{"compound": "Sn₂PuTlCl₈", "space_group": "P1̄", "method": "r²SCAN+rVV10", "dNN(Sn–Cl) [Å]": 2.52, "dNN(Pu–Cl) [Å]": 2.72, "dNN(Tl–Cl) [Å]": 3.12}
{"compound": "ZnPtRhMn", "space_group": "F4̄3m", "method": "r²SCAN", "dNN(Mn–Pt) [Å]": 2.63, "dNN(Mn–Rh) [Å]": 2.63, "dNN(Rh–Zn) [Å]": 2.63}
{"compound": "SnGa₂ZnSr", "space_group": "Imm2", "method": "r²SCAN", "dNN(Zn–Ga) [Å]": 2.46, "dNN(Zn–Sn) [Å]": 2.71, "dNN(Sr–Ga) [Å]": 3.41}
{"compound": "NpCs₃Sb₂Te₆", "space_group": "C2/m", "method": "r²SCAN+rVV10", "dNN(Sb–Te) [Å]": 3.10, "dNN(Np–Te) [Å]": 3.17, "dNN(Cs–Te) [Å]": 3.76}
{"compound": "Fe3Ni", "space_group": "P2/m", "method": "r²SCAN", "shortest Fe–Fe bond length [Å]": 2.45, "dNN(Fe–Ni) [Å]": 2.46}
{"compound": "Lu5Si3O", "space_group": "I4/mcm", "method": "r²SCAN", "dNN(Lu–O) [Å]": 2.15, "dNN(Lu–Si) [Å]": 2.87}
{"compound": "CoBO₃", "space_group": "R3̄c", "method": "r²SCAN+U", "dNN(B–O) [Å]": 1.37, "dNN(Co–O) [Å]": 1.92}
{"compound": "Sn₃PdRh₂La₃", "space_group": "P6̄2m", "method": "r²SCAN", "dNN(Pd–Sn) [Å]": 2.83, "dNN(Rh–Sn) [Å]": 2.90, "dNN(La–Rh) [Å]": 3.10}
{"compound": "Hf₃In₂Cu₂Se₈", "space_group": "C2/m", "method": "r²SCAN", "dNN(Cu–Se) [Å]": 2.40, "dNN(Hf–Se) [Å]": 2.66, "dNN(In–Se) [Å]": 3.28}
{"compound": "Am₂Cs₅S₄AtCl₈", "space_group": "Immm", "method": "r²SCAN+rVV10", "shortest S–S bond length [Å]": 2.01, "dNN(Am–Cl) [Å]": 2.69, "dNN(Cs–Cl) [Å]": 3.45, "dNN(Cs–At) [Å]": 3.71}
{"compound": "Pt₈V₂Nb", "space_group": "C2/m", "method": "r²SCAN", "dNN(V–Pt) [Å]": 2.62, "shortest Pt–Pt bond length [Å]": 2.70, "dNN(Nb–Pt) [Å]": 2.77}
{"compound": "Al₆PdCa₂", "space_group": "P3̄m1", "method": "r²SCAN", "dNN(Pd–Al) [Å]": 2.63, "dNN(Ca–Al) [Å]": 3.14}
{"compound": "Hf3Sn", "space_group": "Pm-3m", "method": "r²SCAN", "shortest Hf–Hf bond length [Å]": 3.12, "dNN(Hf–Sn) [Å]": 3.12}
{"compound": "NiCu₃Se₄", "space_group": "P4̄3m", "method": "r²SCAN", "dNN(Cu–Se) [Å]": 2.37, "dNN(Ni–Se) [Å]": 2.37}
{"compound": "Na2CdPaSe4", "space_group": "P2/m", "method": "r²SCAN+rVV10", "dNN(Cd–Se) [Å]": 2.83, "dNN(Pa–Se) [Å]": 2.85, "dNN(Na–Se) [Å]": 2.93}
{"compound": "CoMn2O4", "space_group": "P41", "method": "r²SCAN+U", "dNN(Mn–O) [Å]": 1.90, "dNN(Co–O) [Å]": 2.05}
{"compound": "V₆BaSe₈", "space_group": "R3̄", "method": "r²SCAN", "dNN(V–Se) [Å]": 2.44, "dNN(Ba–Se) [Å]": 3.09}
{"compound": "Fe₂TaTi", "space_group": "P4/mmm", "method": "r²SCAN", "dNN(Ta–Fe) [Å]": 2.62, "dNN(Ti–Fe) [Å]": 2.62}
{"compound": "Sr2ZrIrO6", "space_group": "P21/c", "method": "r²SCAN", "dNN(Ir–O) [Å]": 2.00, "dNN(Zr–O) [Å]": 2.07, "dNN(Sr–O) [Å]": 2.58}
{"compound": "PaScK₂Se₄", "space_group": "P2/m", "method": "r²SCAN+rVV10", "dNN(Sc–Se) [Å]": 2.78, "dNN(Pa–Se) [Å]": 2.88, "dNN(K–Se) [Å]": 3.19}
{"compound": "InBaCsF₆", "space_group": "Imma", "method": "r²SCAN", "dNN(In–F) [Å]": 2.05, "dNN(Ba–F) [Å]": 2.52, "dNN(Cs–F) [Å]": 3.03}
{"compound": "NbCuAl", "space_group": "Amm2", "method": "r²SCAN", "shortest Cu–Cu bond length [Å]": 2.39, "dNN(Cu–Al) [Å]": 2.43, "dNN(Nb–Cu) [Å]": 2.86, "dNN(Nb–Al) [Å]": 2.87}
{"compound": "YTe", "space_group": "P63/mmc", "method": "r²SCAN+rVV10", "dNN(Y–Te) [Å]": 3.10}
{"compound": "TiLaTeO₆", "space_group": "P312", "method": "r²SCAN", "dNN(Ti–O) [Å]": 1.99, "dNN(Te–O) [Å]": 2.01, "dNN(La–O) [Å]": 2.46}
{"compound": "Ti₄C₂O", "space_group": "C2/m", "method": "r²SCAN", "dNN(Ti–C) [Å]": 2.07, "dNN(Ti–O) [Å]": 2.12}
{"compound": "Pd₆IrTa₂", "space_group": "C2/m", "method": "r²SCAN", "dNN(Ta–Pd) [Å]": 2.67, "shortest Pd–Pd bond length [Å]": 2.68, "dNN(Ta–Ir) [Å]": 2.68}
{"compound": "AuFeSc₄", "space_group": "C2/c", "method": "r²SCAN", "dNN(Sc–Fe) [Å]": 2.57, "dNN(Sc–Au) [Å]": 2.81}
{"compound": "BiSbTe2", "space_group": "P3m1", "method": "r²SCAN+rVV10", "dNN(Bi–Sb) [Å]": 2.98, "dNN(Sb–Te) [Å]": 3.00, "dNN(Bi–Te) [Å]": 3.04}
{"compound": "Al₂NiTa₃N", "space_group": "Fd3̄m", "method": "r²SCAN", "dNN(Ta–N) [Å]": 2.15, "dNN(Ni–Al) [Å]": 2.48}
{"compound": "AlCs₂Te₃O₁₂", "space_group": "R3̄m", "method": "r²SCAN", "dNN(Te–O) [Å]": 1.87, "dNN(Al–O) [Å]": 1.90, "dNN(Cs–O) [Å]": 3.08}
{"compound": "ZrTi5Mn4", "space_group": "P4/mmm", "method": "r²SCAN", "dNN(Ti–Mn) [Å]": 2.55, "shortest Zr–Zr bond length [Å]": 3.02}
{"compound": "Fe2Co", "space_group": "P4/mmm", "method": "r²SCAN", "dNN(Fe–Co) [Å]": 2.45, "shortest Fe–Fe bond length [Å]": 2.48}